Formula; Symmetry; System; Method; Remark; Result; lab value
triclinic AgInSe2; P1; -; MACE-MPA-0 (machine-learned potential); -; formation enthalpy -0.4 eV per atom; AgInSe2 (I-42d): formation enthalpy -0.6265 eV/atom
cubic Cu7Fe; Fm-3m; -; PBEsol; not the ground state; "second-order elastic constant C44 90.55 GPa; maximum local spin moment 2.469 Bohr magnetons; ν_VRH 0.339; longitudinal sound speed in the polycrystalline material 5.188 km/s; S-wave velocity of the polycrystalline material 2.558 km/s; θ_D from the mean sound velocity 380.2 K"; -
α-O2Pb; Pbcn; [100] axis strained by -2.4%, remaining dimensions unchanged; HSE12; -; calculated bandgap 0.6 eV; unstrained O2Pb (β, P42/mnm): optical gap 1.7 eV
monoclinic CuGaPd4; C2/m; -; r²SCAN; -; calculated bandgap 0.0 eV; -
orthorhombic Al2AsIn3Sb4; Imm2; -; r²SCAN+D3(BJ); -; calculated minimum direct band gap 0.567 eV; -
Sn5Pb4Si3; P3m1; +3% biaxial strain in the (11-20) plane; PET-OMat-S (machine-learned potential); -; "energy difference ΔE with respect to the unstrained lattice 12.06 meV per atom; average in-plane normal stress (+ tensile, − compressive) 1.806 GPa"; -
YLuTa2N4O2; Fmm2; -; PBEsol; -; calculated bandgap 0.8 eV; -
orthorhombic CuNi4Ta3; Pmmm; -; PBEsol; -; formation enthalpy -0.1 eV per atom; -
CTe2; Cmce; at 3 GPa; r²SCAN+D3(BJ); -; "a 6.164 Å; unit-cell edge length b 5.885 Å; c 8.835 Å; mass per unit volume 5.537 g cm⁻³; average distance from each atom to its closest neighbor 1.913 Å; Te-site bond distance averaged over the first neighbor shell 1.913 Å"; -
hexagonal CuSiZr; P63/mmc; -; r²SCAN; -; calculated bandgap 0.0 eV; -
rhombohedral C3GePb10; R3m; -; rev-vdW-DF2; -; density of electronic states g(E) within roughly 0.4 eV on either side of the Fermi level 0.493 states/eV per atom; -
rhombohedral Ba2BrSb; R-3m; -; PBEsol; doubtful; "ε_∞ (isotropic average) 7.355; long-wavelength index of refraction (isotropic average) 2.712"; -
tetragonal BeMg3S4; I-42m; -; PBEsol; -; atomic volume 20 Å^3/atom; -
hexagonal ClI3Ti; P63mc; -; HSE06+D3; -; calculated bandgap 2.9 eV; -
orthorhombic CO3Pb; Pmmn; -; r²SCANh; -; calculated bandgap 4.6 eV; CO3Pb (Pnma): band gap 4.4 eV
trigonal Al2C2Cr3Mo; P3m1; -; r²SCAN; -; incompressibility 205 GPa; -